Simulation summary

rev-vdW-DF2//r2SCAN+rVV10 predicts that the reaction O-H* + SiMe4 → O-SiMe3* + CH4 (first ligand exchange) on low-cristobalite SiO2(101) carrying 4.9 single (Q³) SiOH groups per 100 Å² (1.63 nm² cell) (remark: r2SCAN+rVV10 missed its lab check on barriers) has an activation barrier (from the adsorbed state) of 1.69 eV, a transition-state energy (relative to the separated reactants) of 1.30 eV, a reverse barrier (from the adsorbed products) of 2.96 eV and an overall barrier (largest rise from any state to a later one, desorption included) of 1.69 eV. RPBE//r2SCAN+rVV10 gives the etch step Br2(g) → Br (on a further Ge) + Br (on the site's own Ge), with the surface's Ge-Ge and Ge-Ge (the named bond) parted (the first reaction of Br2 near the Ge-Ge back bond of (*Ge)2GeBr2; once the site has reacted with 1 HBr) on (111) surface of germanium with one H atop every top-layer Ge atom (1.25 nm² cell) (remark: r2SCAN+rVV10 missed its lab check on barriers; a lower path may exist; another bond may react more easily) an activation barrier (from the adsorbed state) of 0.83 eV, a transition-state energy (relative to the separated reactants) of 0.84 eV and a reverse barrier of 0.63 eV.